DFT results

Crystal, Case, Theory, Remark, Log10 of the forward rate constant in s⁻¹ (200 °C), Log10 of the forward rate constant in s⁻¹ (300 °C), Log10 of the forward rate constant in s⁻¹ (400 °C)
reaction RuO(Cp)* → RuO* + (Cp)* on Ru(10-15), -, harmonic transition-state theory on r²SCAN+rVV10//rev-vdW-DF2, "the same calculation in rev-vdW-DF2 missed its lab check on barriers; an adsorbate's ring lies on the surface, and has nearly left its metal; the barrier may be too low, as DFT didn't follow the whole path", 9.7, 10.3, 10.7
Al(C₂H₅)₃* → Al(C₂H₅)₂* + C₂H₅* step on a mixed Al/Ni-terminated NiAl(110) slab carrying 1.2 co-adsorbed acac per nm², "1.64 nm² cell, acac: acetylacetonate", harmonic transition-state theory on RPBE//rev-vdW-DF2, "may be too fast, as any rise to the separated fragments isn't counted; the reactant is unbound in this method, so this means little", 9.9, 10.4, 10.7